H diffusing outward at the Si/Ti-terminated (131) surface of TiSi₂ in the C54 structure, axes a < b < c, the most weakly bound atom of an adsorbed layer of 9.5 H atoms/nm² (7 per cell), with the others left on the surface, from its most stable site 2.15 to 4.3 Å deep to that up to 2.15 Å deep; rev-vdW-DF2 (remark: not checked against measurements); overall activation barrier Ea (not ZPE-corrected) 0.47 eV; zero-point energy correction to the barrier -0.02 eV; rate prefactor ν at 300 °C 9.1e+12 s⁻¹
near-surface C migration away from the bulk at stepped Ru(101̄5), 1.0 C/nm², most stable site at 2.15–4.3 Å depth → most stable site at depth ≤ 2.15 Å; BEEF-vdW on rescaled rev-vdW-DF2 geometries (remark: the same calculation in rev-vdW-DF2 missed its lab check); overall activation barrier Ea (not ZPE-corrected) 1.51 eV
N out-diffusion at Al-terminated Al₃Ti(110), surface coverage of 5.7 N atoms per nm², 4 per supercell, most weakly adsorbed atom going from its most favorable site no deeper than 2.15 Å to its most favorable surface site, the rest left on the surface; RPBE on rescaled rev-vdW-DF2 geometries (remark: not checked against measurements); overall activation barrier Ea (not ZPE-corrected) 0.25 eV
outward diffusion of C at the Al/Ru-terminated RuAl(110) surface, 1.3 C atoms/nm², from its most stable site up to 2.15 Å deep to that on the surface; BEEF-vdW on rescaled rev-vdW-DF2 geometries (remark: not checked against measurements); overall activation barrier Ea (not ZPE-corrected) 0.52 eV
Re(0001) with 3.8×10¹⁴ cm⁻² O adsorbed on the terrace, etch step *ReO2 + *O → ReO3(g) (the Re is an adatom, and takes O from the terrace), in-plane supercell area: 1.05 nm2; r²SCAN+rVV10 (remark: not checked against measurements; a higher saddle may lie on the way; the open-shell product is less sure); max_(i<j) (Ej − Ei) along the reaction path, including desorption 5.42 eV
amorphous SiO₂ with an OH coverage of 4.1 nm⁻², etch step (*O)SiF3 + HF(g) + NH3(g) → *OH + NH3(g) + SiF4(g) (HF breaking the last Si-O back bond, with NH3 as the proton's relay; once the site has reacted with 1 HF), Si site with initial d(Si–F) = 1.56, 1.57, 1.57 Å and d(Si–O) = 1.59 Å, 1.45 nm² supercell; HSE06-D3(BJ)//r²SCAN+rVV10 (remark: r2SCAN+rVV10 missed its lab check on barriers; a barrierless path may exist; a better way to the gas may need less; a higher saddle may lie on the way; one patch of a glass that a learned potential made; one site of one small amorphous model; the saddle covers only a later part of the step; the surface is metastable, as it has a lower form); max_(i<j) (Ej − Ei) along the reaction path, including desorption 1.65 eV
inward diffusive transport of S at the mixed Al–Rh termination of RhAl(110), S coverage 1.3 nm⁻², inward, lowest-energy surface site → lowest-energy site at 2.15–4.3 Å depth; RPBE on rescaled rev-vdW-DF2 geometries (remark: not checked against measurements; the saddle leads to a state with a displaced host atom); overall activation barrier Ea (not ZPE-corrected) 6.24 eV
N migration at Mo(100) (toward the bulk), most weakly bound atom of a 5.0 atoms/nm² N adlayer (4 per cell), the rest remaining adsorbed, from its most stable subsurface site within 2.15 Å of the surface to its most stable site at a depth of 2.15–4.3 Å; BEEF-vdW on rescaled rev-vdW-DF2 geometries (remark: not checked against measurements); overall activation barrier Ea (not ZPE-corrected) 1.67 eV
GeO₂(110) (rutile, P4_2/mnm, clean surface), etch step *OH + *OH → *O + H2O(g) (H2O forming from OH and a neighbouring OH; once the site has reacted with 2 HF), lateral cell size: 1.07 nm²; HSE06-D3(BJ)//r²SCAN+rVV10 (remark: not checked against measurements; a better way to the gas may need less; sensitive to the slab's thickness; the initial surface may have a lower form); ΔE_overall (maximum of later-state minus earlier-state energy, incl. desorption) 3.23 eV
outward diffusion of N at the Sc-terminated ScSi(010) surface, axes c < a < b, the most weakly bound atom of an adsorbed layer of 10.3 N atoms/nm² (6 per cell), with the others left on the surface, from its most stable site 2.15 to 4.3 Å deep to that up to 2.15 Å deep; rev-vdW-DF2 (remark: not checked against measurements; a host atom moved far off its site); overall activation barrier Ea (not ZPE-corrected) 1.23 eV; zero-point energy correction to the barrier -0.02 eV; rate prefactor ν at 300 °C 4.8e+12 s⁻¹
bare GaP(110), etch step *PH2 + *PH → *P + PH3(g) (PH3 forming from PH2 and a neighbouring PH; once the site has reacted with 3 HCl), 1.25 nm² cell; HSE06-D3(BJ)//r²SCAN+rVV10 (remark: not checked against measurements; a better way to the gas may need less; the initial surface may have a lower form); ΔE_overall (maximum of later-state minus earlier-state energy, incl. desorption) 2.53 eV
diffusion of subsurface O toward the Si/Ti-terminated TiSi(210) surface, axes b < c < a, the most weakly bound atom of an adsorbed layer of 10.3 O atoms/nm² (10 per cell), with the others left on the surface, from its most stable site 2.15 to 4.3 Å deep to that up to 2.15 Å deep; RPBE on rescaled rev-vdW-DF2 geometries (remark: not checked against measurements); overall activation barrier Ea (not ZPE-corrected) 0.63 eV
hydroxylated hexagonal La₂O₃(0001) (10.0 OH nm⁻²), reaction OH* + HCOOH → O2CH* + H2O (surface group's replacement), 1.20 nm² simulation cell; rev-vdW-DF2//r²SCAN+rVV10 (remark: not checked against measurements; no saddle was found; the product isn't quite the equation's); ΔE‡_overall, largest rise from any state to a subsequent one, desorption step included 0.36 eV
H-passivated Si(100)-(2×1), each dimer atom bonded to one H, reaction Si-H* + VOCl3 → Si-VOCl2* + HCl (ligand exchange on a hydrogen-ended surface), 1.18 nm² simulation cell; HSE06-D3(BJ)//r²SCAN+rVV10 with a ωB97M-V cluster correction (remark: not checked against measurements; includes a rearrangement after desorption); ΔE‡_overall, largest rise from any state to a subsequent one, desorption step included 1.42 eV
(100) surface of LiF, ligand transfer F* + SiI4 → I* + SiFI3, which hands I to a top Li atom (originally bonded to 5 F), in-plane supercell area: 1.18 nm2; rev-vdW-DF2//r²SCAN+rVV10 (remark: r2SCAN+rVV10 missed its lab check on barriers; the product has a lower form); max_(i<j) (Ej − Ei) along the reaction path, including desorption 1.56 eV
α-Al₂O₃(0001), hydroxylated, 15.3 bridging OH groups/nm², reaction OH* + EtSH → SEt* + H2O (surface group's replacement), 1.37 nm² simulation cell; ωB97M-V//r²SCAN+rVV10 (remark: not checked against measurements; a lower path may exist; the path ends above the lowest product, and the step's own rise may be far lower; the product isn't quite the equation's); ΔE‡_overall, largest rise from any state to a subsequent one, desorption step included 3.02 eV
inward diffusion of F at hexagonal MoSi₂(101̄1) terminated by Si, 5.6 at./nm² of adsorbed F (4 per simulation cell), surface-to-subsurface migration of the weakest-bound atom between its most stable sites, final depth up to 2.15 Å, others as surface spectators; rev-vdW-DF2 (remark: not checked against measurements; the saddle leads to a state with another adatom moved); overall activation barrier Ea (not ZPE-corrected) 4.84 eV
outward diffusion of N at the stepped Ir(211) surface, the most weakly bound atom of an adsorbed layer of 5.5 N atoms/nm² (4 per cell), with the others left on the surface, from its most stable site up to 2.15 Å deep to that on the surface; RPBE on rescaled rev-vdW-DF2 geometries (remark: not checked against measurements); overall activation barrier Ea (not ZPE-corrected) 0.35 eV
amorphous-state AlOF, ligand transfer F* + AlCl(CH3)2 → Cl* + AlF(CH3)2, which hands Cl to a top Al atom (originally bonded to 4 F and 2 O), in-plane supercell area: 1.39 nm2; rev-vdW-DF2//r²SCAN+rVV10 (remark: r2SCAN+rVV10 missed its lab check on barriers; a higher saddle may lie on the way; a lower path may exist; a more strongly bound state lies off this path; one site of one small amorphous model; the barrier may be largely the molecule's release from another site; the starting site has a lower form); max_(i<j) (Ej − Ei) along the reaction path, including desorption 1.80 eV
outward diffusion of Si at the Pt(111) surface, 2.1 Si atoms/nm², from its most stable site up to 2.15 Å deep to that on the surface; BEEF-vdW on rescaled rev-vdW-DF2 geometries (remark: not checked against measurements; metastable, as a structure with a displaced host atom lies lower; a lower route may have been missed; a lower minimum on the inner side makes the barrier from there higher; the saddle leads to a state with a displaced host atom); overall activation barrier Ea (not ZPE-corrected) 0.69 eV
wurtzite-phase ZnO(101̄0) carrying 3.0 terminal OH/nm², 3.0 bridging OH/nm² and 3.0 H₂O/nm², reaction O-H* + Ta(NMe2)5 → O-Ta(NMe2)4* + HNMe2 (first ligand exchange), 1.34 nm² simulation cell; HSE06-D3(BJ)//r²SCAN+rVV10 (remark: r2SCAN+rVV10 missed its lab check on barriers; a barrierless path may exist; the path ends above the lowest product, and the step's own rise may be far lower); ΔE‡_overall, largest rise from any state to a subsequent one, desorption step included 0.75 eV
fluorinated bixbyite Y₂O₃(111) surface with 3.1 bridging F/nm², etch step *YF + *O + HF(g) + HF(g) → *YF-F + *O-H + HF(g) (HF splitting its H-F bond over YF and O, with a second HF as the proton's relay), at a site with one Y that starts bonded to O at 2.21, O at 2.27, O at 2.30, O at 2.32, O at 2.34 and F at 2.40 Å, 1.94 nm² cell; RPBE//r²SCAN+rVV10 (remark: not checked against measurements; no saddle was found); ΔE_overall (maximum of later-state minus earlier-state energy, incl. desorption) 0.51 eV
hydroxylated cubic bixbyite In₂O₃(111) with 3.4 bridging OH groups per nm², reaction OH* + HCOOH → O2CH* + H2O (surface group's replacement), 1.78 nm² simulation cell; rev-vdW-DF2//r²SCAN+rVV10 (remark: not checked against measurements; no saddle was found; the barrier from the intact adsorbed state is unknown; the product isn't quite the equation's); ΔE‡_overall, largest rise from any state to a subsequent one, desorption step included 0.56 eV
β-Si₃N₄(0001) with respective NH₂ and NH surface densities of 6.0 and 6.0 nm⁻², reaction N-SiHCl2* + H → N-SiCl2* + H2 (hydrogen abstraction by a radical; following N-H* + SiHCl3 → N-SiHCl2* + HCl; the grafted Si is bonded to one NH of the surface), computational cell spanning 1.50 nm^2; HSE06-D3(BJ)//r²SCAN+rVV10 (remark: not checked against measurements; no saddle was found); effective activation barrier E_eff (maximum height of any state above any preceding state, desorption included) 0.07 eV
(101̄0) surface of LaCl₃, ligand transfer Cl* + Sn(acac)2 → acac* + SnCl(acac), which hands acac to a top La atom (originally bonded to 8 Cl), in-plane supercell area: 1.96 nm2; r²SCAN+rVV10 (remark: this method missed its lab check on barriers; a more strongly bound state lies off this path); max_(i<j) (Ej − Ei) along the reaction path, including desorption 0.84 eV
ZnF₂(110) with a single ZnF₂ unit added, ligand transfer F* + BCl3 → Cl* + BFCl2, which hands Cl to the added Zn atom (originally bonded to 5 F), in-plane supercell area: 1.65 nm2; rev-vdW-DF2//r²SCAN+rVV10 (remark: r2SCAN+rVV10 missed its lab check on barriers; the product has a lower form); max_(i<j) (Ej − Ei) along the reaction path, including desorption 0.59 eV
diffusion of subsurface N toward the Si-terminated tetragonal WSi₂(112) surface, surface coverage of 4.8 N atoms per nm², 4 per supercell, most weakly adsorbed atom going from its most favorable site no deeper than 2.15 Å to its most favorable surface site, the rest left on the surface; RPBE on rescaled rev-vdW-DF2 geometries (remark: not checked against measurements; the saddle leads to a state with a displaced host atom); overall activation barrier Ea (not ZPE-corrected) 0.10 eV
S out-diffusion at Si-terminated IrSi(011), axes b < a < c, 1.3 S atoms/nm², from its most stable site 2.15 to 4.3 Å deep to that up to 2.15 Å deep; r²SCAN+rVV10 on rescaled rev-vdW-DF2 geometries (remark: not checked against measurements; a whole plane shifted sideways, so it may depend on the slab's size); overall activation barrier Ea (not ZPE-corrected) 1.58 eV
C diffusion into the stepped Rh(211) surface, 1.4 carbon atoms nm⁻², surface to subsurface (depth ≤ 2.15 Å), most stable site in each region; BEEF-vdW on rescaled rev-vdW-DF2 geometries (remark: the same calculation in rev-vdW-DF2 missed its lab check); overall activation barrier Ea (not ZPE-corrected) 1.38 eV
hydroxylated m-HfO₂(001) slab carrying 7.6 bridging OH groups per square nanometre, reaction O-H* + O-Ta(NMe2)4* → (O)2Ta(NMe2)3* + HNMe2 (later ligand exchange; following O-H* + Ta(NMe2)5 → O-Ta(NMe2)4* + HNMe2; the grafted Ta is bonded to two O and one OH of the surface), computational cell spanning 1.06 nm^2; RPBE//r²SCAN+rVV10 (remark: r2SCAN+rVV10 missed its lab check on barriers; a higher saddle may lie on the way; other bonds change too; the path ends above the lowest product, and the step's own rise may be far lower); effective activation barrier E_eff (maximum height of any state above any preceding state, desorption included) 0.32 eV
W(110) with 3.5 Br per nm² on its terrace, etch step *WBr4 + *Br → WBr5(g) (the W is an adatom, and takes Br from the terrace), 1.13 nm² cell; RPBE//r²SCAN+rVV10 (remark: not checked against measurements; a higher saddle may lie on the way; other bonds change too; the open-shell product is less sure; the saddle may be that of another motion); max_(i<j) (Ej − Ei) along the reaction path, including desorption 4.01 eV
bare In0.5Ga0.5As(110), etch step *Ga + *AsH2 + HBr(g) → *Ga-Br + AsH3(g) (HBr turning AsH2 into AsH3, with its Br going to Ga; once the site has reacted with 2 HBr), 1.46 nm² cell; rev-vdW-DF2//r²SCAN+rVV10 (remark: not checked against measurements; a better way to the gas may need less; a higher saddle may lie on the way; a lower path may exist; includes a rearrangement after desorption; the alloy is an ordered stand-in); ΔE_overall (maximum of later-state minus earlier-state energy, incl. desorption) 0.61 eV